β1-NiZn | LDA | DOS within ~0.2 eV of E_F 0.303 states/eV per atom | average band velocity magnitude at E_F 7.056 10⁵ m/s